With PBEsol at r²SCAN's lattice, we obtain for N on O's site next to S on O's site in wurtzite ZnO in P63mc (charge +2, C1 symmetry) a S–N bond length at the defect of 1.709 angstrom.